Computed values

tetragonal MnGaAlSe4 (I-4, tetragonal); r2SCAN+rVV10; root-mean-square displacement of manganese along the c axis at 298 K: 0.127 Å; u_rms of Mn perpendicular to c at 298 K: 0.112 Å; root-mean-square displacement of gallium along the c axis at 298 K: 0.104 Å; u_rms of Ga perpendicular to c at 298 K: 0.103 Å; root-mean-square displacement of aluminum along the c axis at 298 K: 0.098 Å; u_rms of Al perpendicular to c at 298 K: 0.110 Å
orthorhombic SrMnO2I (Cmcm, orthorhombic); r2SCAN+U; rms vibrational amplitude of O in the a direction at 298 K: 0.080 Å; b-axis RMS displacement of O at 298 K: 0.133 Å; root-mean-square displacement of oxygen along the c axis at 298 K: 0.078 Å; rms vibrational amplitude of I in the a direction at 298 K: 0.118 Å; b-axis RMS displacement of I at 298 K: 0.127 Å; root-mean-square displacement of iodine along the c axis at 298 K: 0.120 Å
CaTaAsO6 (P-31c); DFT (r2SCAN); root-mean-square displacement of oxygen along the c axis at 298 K: 0.087 Å; u_rms of O perpendicular to c at 298 K: 0.081 Å
orthorhombic rubidium lead iodide (Pnma, orthorhombic); r2SCAN+rVV10; rms vibrational amplitude of I in the a direction at 298 K: 0.169 Å; b-axis RMS displacement of I at 298 K: 0.157 Å; root-mean-square displacement of iodine along the c axis at 298 K: 0.173 Å
orthorhombic ZrSnS3 (Pnma, orthorhombic); r2SCAN+rVV10; rms vibrational amplitude of S in the a direction at 298 K: 0.114 Å; b-axis RMS displacement of S at 298 K: 0.096 Å; root-mean-square displacement of sulfur along the c axis at 298 K: 0.106 Å
Ba2Zn2Sb2O (P63/mmc); r2SCAN+rVV10; root-mean-square displacement of barium along the c axis at 298 K: 0.101 Å; u_rms of Ba perpendicular to c at 298 K: 0.097 Å; root-mean-square displacement of zinc along the c axis at 298 K: 0.095 Å; u_rms of Zn perpendicular to c at 298 K: 0.102 Å; root-mean-square displacement of antimony along the c axis at 298 K: 0.096 Å; u_rms of Sb perpendicular to c at 298 K: 0.088 Å
BiAlO3 (Pcca); DFT (r2SCAN); rms vibrational amplitude of O in the a direction at 298 K: 0.087 Å; b-axis RMS displacement of O at 298 K: 0.093 Å; root-mean-square displacement of oxygen along the c axis at 298 K: 0.101 Å
InAlTeO6 (P-31c); DFT (r2SCAN); root-mean-square displacement of oxygen along the c axis at 298 K: 0.072 Å; u_rms of O perpendicular to c at 298 K: 0.067 Å